Computed values

At the HSE06 level, the Cl-vacancy pair (Cl_C–V_C) in 4H-SiC (P6_3mc, No. 186) (4H polytype, charge +2, spin 1/2, on the quasi-cubic site of C and the quasi-cubic site of C, about C1 symmetry, nucleus: Cl with 3 Si at 2.23 to 2.29 Å, part of the defect, 3.59 Å from the atom with the most spin) shows an eQV_zz/h for ³⁵Cl of 21.6 MHz, a η_EFG of 0.14, a net spin within the atom's Voronoi cell of -0.004 electrons, a s-orbital spin population in the atom's PAW sphere of -0.001 electrons, a p contribution to the site's PAW-sphere spin magnetisation of -0.001 electrons and a d-orbital spin population in the atom's PAW sphere of -0.001 electrons. According to HSE06, a substitutional Cl impurity in C (Fd-3m, No. 227) (charge -2, spin 1/2, about Cs symmetry, nucleus: Cl with 3 C at 1.73 to 2.06 Å, part of the defect, 2.06 Å from the atom with the most spin) has an eQV_zz/h for ³⁵Cl of -67.6 MHz, a η_EFG of 0.52, a net spin within the atom's Voronoi cell of 0.197 electrons, a s-orbital spin population in the atom's PAW sphere of 0.031 electrons, a p contribution to the site's PAW-sphere spin magnetisation of 0.143 electrons and a d-orbital spin population in the atom's PAW sphere of 0.019 electrons.